{"formula": "HfTaC2", "sg": "R-3m", "xc": "G₀W₀@r2SCAN", "excited-electron lifetime at 2 eV from one-shot GW [fs]": 10.6, "G0W0 electron inelastic mean free path at 2 eV [nm]": 8.3, "G0W0 electron inelastic mean free path at 5 eV [nm]": 1.9, "G0W0 quasiparticle lifetime of holes 2 eV below the Fermi level [fs]": 17.7, "G0W0 hole inelastic mean free path at 2 eV [nm]": 12.9}
{"formula": "Ni2W", "sg": "Immm", "xc": "G₀W₀@r2SCAN", "excited-electron lifetime at 2 eV from one-shot GW [fs]": 6.8, "G0W0 electron inelastic mean free path at 2 eV [nm]": 3.15, "G0W0 electron inelastic mean free path at 5 eV [nm]": 1.6, "G0W0 quasiparticle lifetime of holes 2 eV below the Fermi level [fs]": 5.3, "G0W0 hole inelastic mean free path at 2 eV [nm]": 1.1}
{"formula": "zirconium monogermanide", "sg": "Pm-3m", "xc": "G₀W₀@r2SCAN", "excited-electron lifetime at 2 eV from one-shot GW [fs]": 3.9, "G0W0 electron inelastic mean free path at 2 eV [nm]": 2.2, "G0W0 electron inelastic mean free path at 5 eV [nm]": 0.7, "G0W0 quasiparticle lifetime of holes 2 eV below the Fermi level [fs]": 3.4, "G0W0 hole inelastic mean free path at 2 eV [nm]": 2.3}
{"formula": "Ge3Pt2", "sg": "Pnma", "xc": "G₀W₀@r2SCAN", "excited-electron lifetime at 2 eV from one-shot GW [fs]": 12.5, "G0W0 electron inelastic mean free path at 2 eV [nm]": 6.1, "G0W0 electron inelastic mean free path at 5 eV [nm]": 1.5, "G0W0 quasiparticle lifetime of holes 2 eV below the Fermi level [fs]": 9.5, "G0W0 hole inelastic mean free path at 2 eV [nm]": 2.9}